According to one-shot HSE06 on r2SCAN+rVV10 orbitals and geometries, an m-HfO$_2$ (010) slab in vacuum (P21/c, 4 cation layers) (bare surfaces) (remark: not checked against measurements; it may have no barrier to the lower form; only metastable; the k-mesh can miss a band edge) has an electron affinity measured from the bulk E$_C$ to the mean of the two surface vacuum levels of 3.12 eV.
At the one-shot HSE06 on r2SCAN+rVV10 orbitals and geometries level, an m-ZrO$_2$ (001) slab in vacuum (P21/c, 6 cation layers) (H$_2$O adsorbed on both faces, 4 per 27 Å² on each) (remark: not checked against measurements; some molecules are loosely bound and turn easily; sensitive to the arrangement of H; the k-mesh can miss a band edge) shows an electron affinity measured from the bulk E$_C$ to the mean of the two surface vacuum levels of 2.25 eV.
At the r2SCAN+rVV10 level, a freestanding Hf$_{0.5}$Zr$_{0.5}$O$_2$ membrane with (010) faces and 8 cation layers, derived from the centrosymmetric Pbcn polymorph (hkl relative to a 4.9 Å × 5.7 Å × 5.2 Å cell, alternating Hf and Zr cation planes, unpassivated) (remark: not checked against measurements; the k-mesh can miss a band edge) shows an electron affinity E$_{ea}$ of the termination with the higher vacuum energy, using the bulk conduction band edge of 2.90 eV and a χ (bulk CBM, lower-E$_{vac}$ side) of 2.42 eV.